## Zr3CBi (space group Cmcm)
r2SCAN results
incompressibility: 125 GPa

## Ga3Co6Fe(10-2) surface (space group P21/m, #11)
r2SCAN results
DFT-r2SCAN H2O adsorption energy: -0.49 eV
DFT-r2SCAN NH3 adsorption energy: -0.80 eV
r2SCAN adsorption energy difference (H2O minus NH3): 0.31 eV